{"formula": "magnesium monoxide", "case": "hydrogen interstitial (Hᵢ), spin state with total moment 0 μB for defect charge +1 and 1 μB for defect charge 0", "xc": "HISS", "remark": "one charge is never the lowest (negative U); this method missed its lab check", "charge-state transition level (+1/0) referenced to the VBM [eV]": 6.30, "charge-state transition level (+1/0) under the CBM [eV]": 1.51}
{"formula": "the reaction Ni(iPr-dad)2* → Ni(CH3CH(CH3)NCHCHNC(CH3)CH3)(iPr-dad)* + H* on Ni/Si-terminated NiSi(010) (axes b < a < c)", "case": "iPr-dad: 1,4-diisopropyl-1,4-diazabutadiene", "xc": "rev-vdW-DF2", "C-H bond length in the transition state (breaking bond) [Å]": 1.89, "modulus of the imaginary harmonic frequency of the transition structure on a rigid slab [1/cm]": 181, "net Bader charge of the adsorbate at the transition state [e]": -1.52, "ΔZPE‡ (forward) [eV]": -0.18}
{"formula": "gaseous Ti(NHtBu)(OMe)2", "case": "name: (tert-butylamido)dimethoxotitanium", "xc": "ωB97M-V//ωB97X-D3(BJ)", "remark": "not checked against measurements", "adiabatic ionization energy [eV]": 6.36}
{"formula": "adsorbate-free Ir (111) facet", "case": "surface Ir atom (bonded to H and 9 Ir; level with the adsorbate-free surface's top heavy atom; one of 2 alike) beside the adsorbed product of the step C5H5* → C5H4* + H* (earlier: Cp is adsorbed alone), surface coverage 0.98 nm⁻²", "xc": "RPBE ΔSCF on r²SCAN+rVV10 geometries", "remark": "its lab check passed, but had no case like this; the product may have lower forms", "Ir 4f7/2 BE (vs. EF, one-point calibration to experiment) [eV]": 60.30, "ΔBE(Ir 4f7/2) vs. the substrate peak [eV]": -0.51}
{"formula": "YAl₃N₄", "sg": "Cm, #8", "case": "gold dopant on an aluminum site (AuAl), ordered compound, not a random alloy, Wyckoff site 2a, 4 × N at d_avg = 1.96 Å", "xc": "DD-RSH-CAM", "remark": "a charge may not be stable; a further charge may be stable", "lower limit of the stable charge states [e]": -4}
{"formula": "Sn–O bond cleavage in Sn(OH)₃-OSn(OH)₃ (a cluster model of SnO₂) by OH⁻ in aqueous solution", "case": "3 additional explicit water molecules, 1 M etchant, hydrolysis", "xc": "r²SCAN-D4/SMD//B3LYP-D4", "remark": "this method missed its lab check; the change with temperature is unreliable; the metal has fewer neighbors than in many solids, so may react far more easily than its film; the metal may hold too few waters; ωB97M-V's barriers on metals are below measured ones; forms with a further bridge, which can be much lower, were left out", "log10 of the per-bond transition state theory rate in s⁻¹ at 80 °C in 1 M etchant": 6.0}
{"formula": "gallium monophosphide", "sg": "F4̄3m, #216", "case": "lattice P atom given an initial recoil energy, single 39.1 eV recoil along [0.32 -0.48 1] in a 144-atom cell at 0 K, 4-fold Ga coordination, launched 26° from the vector to a bonded neighbour, initial line of flight passing 1.0 Å from the Ga atom 2.1 Å ahead", "xc": "r²SCAN molecular dynamics", "remark": "may be off, as a trajectory didn't conserve energy well", "potential energy increase ΔU with respect to the ideal lattice after 433.76 fs [eV]": 16.36, "potential energy increase ΔU with respect to the ideal lattice after 653.52 fs [eV]": 17.72, "potential energy increase ΔU with respect to the ideal lattice after 976.95 fs [eV]": 13.59, "potential energy increase ΔU with respect to the ideal lattice after 1467.4 fs [eV]": 10.43}
{"formula": "cubic yttrium sesquioxide", "sg": "Ia3̄, #206", "case": "iron dopant on an yttrium site (FeY), Y site type: 6 × O at mean 2.28 Å, spin polarization 4 μB at q = -1 and 3 μB at q = -2, metastable minimum used for q = -1", "xc": "r2SCAN", "remark": "the host also self-traps holes; such values missed their lab check", "PL FWHM (0 K, hole capture, initial charge -2) [eV]": 0.52}
{"formula": "w-ZnS:Mg with Mg at 25% of cation sites", "case": "stress-free, Zn₃₆Mg₁₂S₄₈ SQS supercell, one configuration", "xc": "r2SCAN", "remark": "not checked against measurements", "longitudinal sound velocity v33^D [km s⁻¹]": 6.11}
{"formula": "lone Mg adatom at a square-microfaceted A step on Ru(0001)", "xc": "RPBE", "remark": "the same calculation in r2SCAN+rVV10 missed its lab check on metal adatoms", "adsorption energy of the adatom attached to the step from the lower terrace, free-atom reference (negative = bound) [eV]": -2.617}
{"formula": "a shorted capacitor of polar (Pca21) Hf0.5Zr0.5O2 (001) between O-ended RuO2(100) electrodes", "case": "8 cation planes thick, ordered alloy, rutile RuO2 strained to fit the film, abrupt single-domain model, polarization counted from cubic fluorite, with 1/2 O removed and 1/2 N added for each outermost cation at its top interface, polarized away from the top interface, at the interface that the polarization points away from", "xc": "r²SCAN+rVV10", "remark": "not checked against measurements; an electrode reconstructed", "d_int (last cation plane of the film to first plane of the electrode) [Å]": 1.62, "vertical buckling in the electrode's terminating layer at the interface [Å]": 0.47, "σ_Bader (electrode half next to the interface) [e/nm²]": -2.06, "average Bader charge per N atom in the film's outermost N layer [e]": -0.53, "average Bader charge per O atom in the film's outermost O layer [e]": -1.14, "z(outermost N) − z(outermost cations) in the film (z pointing outward) [Å]": 1.50}
{"formula": "ordered In₀.₁₂₅Al₀.₈₇₅N", "sg": "Cm, #8", "case": "palladium dopant on an indium site (PdIn), ordered phase of the alloy", "xc": "DD-RSH-CAM", "remark": "less sure for a partly filled d or f shell", "charge-state transition level (−1/−2) referenced to the VBM [eV]": 4.04, "charge-state transition level (−1/−2) under the CBM [eV]": 1.18}
{"formula": "germanium", "case": "substitutional oxygen impurity (OGe), neutral, O relaxed off-center", "xc": "r²SCAN + T-matrix", "remark": "not checked against measurements; rough, as an atom is too loosely held to be harmonic; sensitive to a small gap between the defect's levels", "lowest frequency of resonant phonon scattering, identified from phase shifts, sharp or broad [THz]": 1.5}
{"formula": "3C-SiC (F-43m) with Mn on 3.12% of the C sites (1.5×10²¹ cm⁻³)", "case": "periodic array of neutral dopants, at the undoped r2SCAN lattice, site symmetry m, no spin-orbit coupling", "xc": "HSE06 on r²SCAN geometries", "remark": "not checked against measurements; another form is close in energy, and other methods may prefer it", "doping-induced shift of the lowest sublevel of the split Ec (minority spin, ↓) [eV]": -1.078, "spectral weight of the lowest minority-spin CBM-derived level [%]": 8, "doping-induced conduction-band-edge shift ΔEc for the second-lowest split component (minority spin) [eV]": -0.713, "share of the conduction-band-edge spectral weight in its second-lowest split component (minority spin) [%]": 10, "energy shift with doping of the third-lowest level split from the conduction band edge (minority spin) [eV]": 0.040, "minority-spin spectral weight of the third-lowest level of the split bottom of the conduction band [%]": 31}
{"formula": "Dy2O3", "sg": "Ia-3", "case": "Rh on Dy's site, on the 8a site with 6 O neighbours at a mean 2.28 Å", "xc": "HSE06", "PL band width W(300 K) for electron capture by the +1 state [eV]": 0.60}
{"formula": "amorphous In-Zn-O with In:Zn = 1:5", "case": "Zn atom (neighbours O at 1.93, 1.94 and 2.02 Å; H at 1.71 Å; nearest metal Zn at 2.73 Å; 1.71 Å from the defect) at an O vacancy holding one H (charge +1; as H on metal; the missing O was bonded to 4 Zn; nearest metals Zn at 1.9 Å, Zn at 2.0 Å, Zn at 2.1 Å, Zn at 2.1 Å and Zn at 3.5 Å)", "xc": "r²SCAN ΔSCF", "remark": "not checked against measurements; a learned potential made the glass; without the cell's charged background, about 0.2 eV higher per unit of positive charge", "ΔBE(Zn 2p) relative to the Zn mean in the defect-free film [eV]": 0.21}
{"formula": "amorphous Ga-Zn-O with Ga:Zn = 5:1", "case": "O atom (bonded to 3 Ga; 2.92 Å from the defect) at an O vacancy with one H 2.1 Å away (charge -1; as H on metal; the missing O was bonded to 3 Ga; the metals nearest to the vacant site are Ga at 1.5 Å, Ga at 1.7 Å, Ga at 2.5 Å, Ga at 3.5 Å and Zn at 3.5 Å)", "xc": "r2SCAN", "remark": "not checked against measurements; a learned potential made the glass; metals trap two of the electrons; without the cell's charged background, about 0.2 eV higher per unit of positive charge; with the core hole its sign may differ", "O 1s binding energy shift in the initial-state approximation, relative to the O mean in the pristine film [eV]": -0.24, "initial-state ΔBE(O 1s) vs. the same atom without the defect [eV]": -0.21}
{"formula": "otherwise clean Al0.5Ga0.5N(10-10)", "case": "reaction CH3* + H* → CH4(g) (recombinative desorption) at two bonded surface atoms (Ga-CH3 and N-H), 1.27 nm² cell", "xc": "rev-vdW-DF2//r²SCAN+rVV10", "remark": "not checked against measurements; one random arrangement of the alloy", "energy change of reaction, final state = separated products [eV]": 1.47, "E_rxn, adsorbed final state, no desorption [eV]": 1.27, "E_des of the gaseous product [eV]": 0.21}
{"formula": "amorphous Ga-Zn-O with Ga:Zn = 2:1", "case": "O atom (neighbours Ga at 1.85 Å (which has 5 O), Ga at 1.86 Å (4 O), Zn at 2.05 Å (5 O)), no defects, quench #3, broadening = 1 eV, energy calibrated to expt. ZnO peak", "xc": "LAK with a full core hole on r²SCAN geometries", "remark": "not checked against measurements; a learned potential made the glass", "O K-edge absorption cross section at the 1st of 3 peaks [Mb]": 0.99, "O K-edge XAS peak cross-section (peak 2 of 3) [Mb]": 0.95, "O K-edge NEXAFS cross section at the 3rd of 3 maxima [Mb]": 0.36}
{"formula": "densified amorphous SiO2", "case": "reaction Si-O + NH3 → Si-NH2 + H-O of one molecule with one Si-O bond, at one 1.65 Å bond picked for a low transition state, with the attacked Si bonded to 4 O, and the leaving O to 2 Si at an angle of 123° to the bond", "xc": "r²SCAN on r²SCAN+rVV10 geometries", "remark": "barely checked against measurements; the glass is a bond-switching model; probably about 0.2 eV too low, to judge by coupled cluster on molecules", "transition-state energy relative to the gas-phase molecule and pristine glass [eV]": 0.51, "ΔE‡ relative to the molecule's lowest minimum beside the bond [eV]": 0.87}
{"formula": "bilayer of ZrSSe (S-Zr-Se from the bottom) on ZrSSe (Se-Zr-S from the bottom) in AcB CaB stacking", "case": "stacking written from the bottom layer up, anion sites capitalized", "xc": "optB86b-vdW", "remark": "not checked against measurements", "absolute VBM position (referenced to the vacuum above) [eV]": -5.956, "conduction band edge Ec relative to the vacuum level on the upper side [eV]": -5.363}
{"formula": "rock-salt ZnO doped with 16.7 at.% Co (cation basis)", "case": "stress-free, Zn₄₀Co₈O₄₈ SQS supercell, one configuration", "xc": "HSE06 on r²SCAN+rVV10 geometries", "remark": "the same calculation in r2SCAN+rVV10 missed its lab check; a structure has almost no gap, so the k-mesh may be too coarse", "total energy difference with respect to the wurtzite phase [meV per formula unit]": 231.9}
{"formula": "bare TiN(100) surface", "case": "N atom (in C2H6N; bonded to 2 C, and to Ti of the surface) of the adsorbed product of the step W(NtBu)2(NMe2)2 → W(NtBu)2(NMe2)* + NMe2*, surface coverage 0.86 nm⁻²", "xc": "RPBE ΔSCF on r²SCAN+rVV10 geometries", "remark": "its lab check passed, but had no case like this; the product may have lower forms", "N 1s BE (vs. EF, one-point calibration to experiment) [eV]": 397.84, "ΔBE(N 1s) vs. the substrate peak [eV]": 0.62}
{"formula": "amorphous HfOF₂", "case": "reaction Hf* + 4 F* + 4 Ga(NMe2)3(g) → Hf vacancy + Hf(NMe2)4(g) + 4 GaF(NMe2)2(g) at a top Hf atom (originally bonded to 6 F), periodic surface cell, 1.39 nm² in area", "xc": "HSE06-D3(BJ)//r²SCAN+rVV10", "remark": "r2SCAN+rVV10 missed its lab check on which materials etch; one site of one small amorphous model", "total reaction energy per atom removed [eV]": 4.32}